Compound  Symmetry  Case  Theory  Remark  Result
monoclinic Sc₃BiS₆  No. 11  (010) face, slab thickness = 7.5 Å  TM  -  calculated band gap 1.77 eV
Li2MgZrSe3S  Pm  -  PBEsol  -  longitudinal speed of sound in a polycrystal 4.635 km/s; transverse speed of sound in a polycrystal 2.710 km/s; elastic Debye temperature 333.5 K
tetragonal Mg₄CuGa  No. 97  Cd substitutional on Mg, 1/16 substitution  r2SCAN  -  substitution energy 0.11 eV
monoclinic Fe₄Pt₂Pd₂Ni  No. 12  -  HSE06  -  magnetic moment 1.68 μB/atom
rhombohedral La₈AsSe₄S₃  No. 166  neutral La vacancy (next to 1 As, 2 S and 3 Se), calculated in a cell of 32 atoms  HSE06  -  density of states within about 0.4 eV of the Fermi level 0.378 states/eV per atom
tetragonal NaCuC₂  No. 123  (110) face, slab thickness = 7.9 Å  HSE06  -  surface energy 0.17 J/m2
hexagonal IrB₃  No. 187  neutral B vacancy (6-fold site), 72-atom supercell, Ir-rich conditions  GAM  doubtful  formation energy 1.35 eV
Na2MnH6  Fm-3m  -  LDA  -  shear modulus (Hill average) 15.56 GPa; Young's modulus (Hill average) 39.07 GPa; elastic constant C11 45.82 GPa; elastic constant C12 16.96 GPa; elastic constant C44 16.37 GPa; highest zone-centre vibration of the computed cell 1760 cm⁻¹
tetragonal ZrSiS  No. 129  As substitutional on Si, 1/8 substitution  WC  doubtful: it includes the strain energy of another functional's geometry  substitution energy 0.22 eV
rhombohedral HfAuN  No. 166  (112̄0) face, slab thickness = 10.5 Å  HISS  -  ionization potential 4.45 eV
AgIn2AsSe2  I-4m2  (100) surface, 4.3 Å film  HSE06  -  ionization potential 5.11 eV
hexagonal Mg₄IrRhGe₂  No. 187  -  r2SCAN  -  density of states within about 0.2 eV of the Fermi level 0.276 states/eV per atom
tetragonal Au₆Ag  No. 123  Ni substitutional on Ag, 1/4 substitution  r2SCAN  -  density of states within about 0.4 eV of the Fermi level 0.292 states/eV per atom
trigonal TiMoCN  No. 164  Sn substitutional on Ti (next to 6 N), 1/8 substitution  HISS+SOC  doubtful: the cells may be in different spin or electronic states, so their differences needn't come from the stated change  density of states within about 0.4 eV of the Fermi level 0.280 states/eV per atom
cubic Sc₃SiC  No. 221  -  PBEsol  -  formation energy -0.75 eV/atom
rhombohedral ordered Hg₀.₅Zn₀.₅O  No. 166  (112̄0) face, slab thickness = 8.0 Å  HSE06  -  ionization potential 6.36 eV
orthorhombic MgSe₂  No. 58  neutral Mg self-interstitial, 24-atom supercell, Se-rich conditions  r2SCAN  -  formation energy 2.43 eV
rhombohedral ordered CdS₀.₅Te₀.₅  No. 160  neutral S vacancy (site 3 of 4), calculated in a cell of 48 atoms  r2SCAN  -  mean outward shift of the defect site's first shell of neighbours -0.189 Å; largest shift of a host atom 0.888 Å
monoclinic K₂Na₃AuO₄  No. 12  neutral K self-interstitial, 30-atom supercell, elemental reference states  HSE06  doubtful: it includes the strain energy of another functional's geometry  formation energy 1.87 eV
Mg3Zn5S5Se3  Pm  P substituting for Se (site 3 of 3), 1 in 6  r2SCAN  doubtful: the moment doesn't fit the electron count, so bands are partly filled on this k-mesh  net spin moment of the cell 0.556 μB; largest spin moment on one atom 0.170 μB
rhombohedral ordered BaMg₁.₅Zn₀.₅  No. 166  In substitutional on Mg, 1/12 substitution  PBEsol  -  substitution energy -0.86 eV
tetragonal PdZn₃  No. 139  (100) face, slab thickness = 3.8 Å  HSE06  -  calculated band gap 0.00 eV
orthorhombic ZrCu₄Al₈  No. 71  neutral C interstitial defect, calculated in a cell of 26 atoms  HISS  -  density of states within about 0.4 eV of the Fermi level 0.237 states/eV per atom
rhombohedral Gd₆BiO₁₂  No. 148  -  HISS  -  largest spin moment on one atom 6.908 μB